Calculated properties

Crystal, Space group, System, Method, N(E) within ~0.4 eV of E_F [states/eV per atom]
rocksalt InP, "Fm3̄m, #225", -, r2SCAN meta-GGA, 0.468
orthorhombic WGeSi, "Fmm2, #42", "Si-site Ni (site 2 of 3), substituted fraction x = 1/12", r2SCAN meta-GGA, 0.297